YGa2Al3N6 in P3m1 was studied in r²SCAN (remark: doubtful: it includes the strain energy of another functional's geometry), where its formation enthalpy equals -1.2 eV atom⁻¹.

Within r²SCAN, CsCrBr$_3$ in C2/m, monoclinic (remark: doubtful: it includes the strain energy of another functional's geometry) is found to have a formation enthalpy of -1.6 eV atom⁻¹.

Within PET-OMat-S+D3(BJ) (machine-learned potential), Na$_5$PH$_2$ in P4/mmm, tetragonal is found to have a formation enthalpy of -0.2 eV atom⁻¹.

ZrTaSi2 in Pmmm was studied in PBE, where its formation enthalpy equals -0.4 eV atom⁻¹.

Within SevenNet-0 (machine-learned potential), W$_3$PtSi$_5$ in Imm2, orthorhombic is found to have a formation enthalpy of -0.4 eV atom⁻¹.

Within LDA, In$_2$NI in P-6m2, hexagonal is found to have a formation enthalpy of 0.0 eV atom⁻¹.

CsCl-type LiAu in Pm-3m, cubic was studied in SevenNet-l3i5 (machine-learned potential), where its formation enthalpy equals -0.5 eV atom⁻¹.

Within PBEsol, Ca$_2$ZrTiO$_6$ in P4/mmm, tetragonal is found to have a formation enthalpy of -3.2 eV atom⁻¹.

Ba$_3$HfZrO$_7$ in I4mm, tetragonal was studied in PBEsol, where its formation enthalpy equals -3.3 eV atom⁻¹.

AuCo$_4$Al$_5$ in Cm, monoclinic was studied in SCAN (remark: doubtful: it includes the strain energy of another functional's geometry), where its formation enthalpy equals -0.4 eV atom⁻¹.

Bi3AlO6 in R3 was studied in PBEsol, where its formation enthalpy equals -1.6 eV atom⁻¹.

Within LDA, ordered Sn$_{0.5}$Si$_{0.5}$C in P-6m2, hexagonal is found to have a formation enthalpy of 1.1 eV atom⁻¹.

KCrSi$_3$O$_8$ in P-1, triclinic was studied in PBE+U, where its formation enthalpy equals -2.9 eV atom⁻¹.

Within r²SCAN, Ga$_3$PBiSb in P3m1, trigonal (remark: doubtful: it includes the strain energy of another functional's geometry) is found to have a formation enthalpy of -0.2 eV atom⁻¹.

Within MACE-MPA-0 (machine-learned potential), SnSb$_7$ in R3m, rhombohedral is found to have a formation enthalpy of 0.0 eV atom⁻¹.

Within PBE, ordered Hf$_{0.25}$Zr$_{0.75}$N in P-3m1, trigonal (12% unlike-species pairs, P-3m1 ordering) is found to have a formation enthalpy of -1.7 eV atom⁻¹.